First-principles data

LDA on PBEsol geometries predicts that Mo54N36O10 with an amorphous structure (from a melt-quench simulation) (remark: not fully relaxed; a learned potential made the glass) has a density of states at the Fermi level of 0.48 states/(eV atom).
r2SCAN gives an O atom (bonded to 2 In and 1 Ga; 2.82 Å from the defect) at an O vacancy holding one H (charge +1; as H on metal; the missing O was bonded to 1 In and 2 Ga; nearest metals Ga at 1.7 Å, In at 2.0 Å, Ga at 2.6 Å, Ga at 3.3 Å and In at 3.4 Å) in amorphous In-Ga-O with In:Ga = 1:2 (remark: not checked against measurements; a learned potential made the glass; without the cell's charged background, about 0.2 eV higher per unit of positive charge; with the core hole its sign may differ) an initial-state O 1s binding-energy shift (relative to its element's mean in the defect-free film) of -0.29 eV and an initial-state O 1s binding-energy shift (relative to the same atom without the defect) of 0.00 eV.